Computed values

1. YAg5 [F-43m, cubic]: PBEsol density of states within about 0.4 eV of the Fermi level 0.488 states/eV per atom
2. YRu2Ge2 [I4/mmm], Si substituting for Ge, 1 in 10: PBEsol density of states within about 0.4 eV of the Fermi level 0.550 states/eV per atom
3. Sc2Ti2N3 [P-1], C substituting for N (next to 4 Sc and 2 Ti), 1 in 15: r²SCAN+D3(BJ)-ATM density of states within about 0.4 eV of the Fermi level 0.399 states/eV per atom
4. Sc2CS [P63/mmc, hexagonal], arsenic substituting for sulfur, 1 in 8: r²SCAN+SOC density of states within about 0.4 eV of the Fermi level 0.138 states/eV per atom
5. HfMo2S6 [P-31m, trigonal]: rev-vdW-DF2 density of states within about 0.4 eV of the Fermi level 0.533 states/eV per atom
6. AgCu4Sn [F-43m, cubic], neutral silver-on-copper antisite defect, 24-atom cell: PBEsol density of states within about 0.4 eV of the Fermi level 0.362 states/eV per atom
7. Ca2Pt4CuGe3 [P-4m2, tetragonal], neutral germanium vacancy (5-fold site), 30-atom cell: r2SCAN density of states within about 0.4 eV of the Fermi level 0.457 states/eV per atom
8. IrZnGa [P-62m]: r²SCAN+SOC density of states within about 0.4 eV of the Fermi level 0.363 states/eV per atom
9. PtCu6Zn [P4/mmm, tetragonal], mercury substituting for zinc, 1 in 4: r²SCAN+SOC density of states within about 0.4 eV of the Fermi level 0.282 states/eV per atom
10. NbCo4Cu [F-43m, cubic]: LDA density of states within about 0.4 eV of the Fermi level 1.367 states/eV per atom, spin polarisation near the Fermi level -40.86 %, largest spin moment on one atom 0.692 μB
11. La2Ir3Ga [R-3m, rhombohedral]: HSEsol density of states within about 0.4 eV of the Fermi level 0.391 states/eV per atom
12. Sc3N2 [R-3m, rhombohedral], carbon substituting for nitrogen, 1 in 14: vdW-DF-cx density of states within about 0.4 eV of the Fermi level 0.585 states/eV per atom
13. La2Rh3CuGa4 [P-4m2, tetragonal]: SOGGA density of states within about 0.4 eV of the Fermi level 0.694 states/eV per atom
14. La3Ga4Cl [I4/mcm, tetragonal], germanium substituting for gallium, 1 in 16: TM density of states within about 0.4 eV of the Fermi level 0.402 states/eV per atom
15. Y5Sb3 [P63/mcm, hexagonal], lanthanum substituting for yttrium (15-fold site), 1 in 20: SOGGA11 density of states within about 0.4 eV of the Fermi level 0.839 states/eV per atom
16. CaScZn4 [F-43m, cubic]: HSE12s density of states within about 0.4 eV of the Fermi level 0.436 states/eV per atom
17. Ga4N2PAs [Pm, monoclinic], neutral gallium-on-arsenic antisite defect, 32-atom cell: LDA density of states within about 0.4 eV of the Fermi level 0.114 states/eV per atom
18. Hf2Ta2Se7Te [Pm, monoclinic], chlorine substituting for selenium (site 5 of 7), 1 in 14: rev-vdW-DF2 density of states within about 0.4 eV of the Fermi level 0.427 states/eV per atom
19. RuNi3Al4 [Cmmm, orthorhombic], platinum substituting for ruthenium, 1 in 4: PBEsol density of states within about 0.4 eV of the Fermi level 0.465 states/eV per atom
20. rock-salt YSe [Fm-3m, cubic], tellurium substituting for selenium, 1 in 27: HISS density of states within about 0.4 eV of the Fermi level 0.386 states/eV per atom
21. ε-TaN [P-62m, hexagonal], silver substituting for tantalum (3-fold site), 11.1% Ag: PBEsol density of states within about 0.4 eV of the Fermi level 0.260 states/eV per atom
22. Co2PtNi2Al5 [P4mm, tetragonal], neutral platinum-on-aluminum antisite defect (next to 5 Al, 4 Ni and 4 Pt), 40-atom cell: mBEEF density of states within about 0.4 eV of the Fermi level 0.459 states/eV per atom
23. SrCaPd4Sn2 [P-6m2, hexagonal]: WC density of states within about 0.4 eV of the Fermi level 0.488 states/eV per atom
24. CaSb3 [C2/m, monoclinic]: r²SCAN+rVV10+SOC density of states within about 0.4 eV of the Fermi level 0.181 states/eV per atom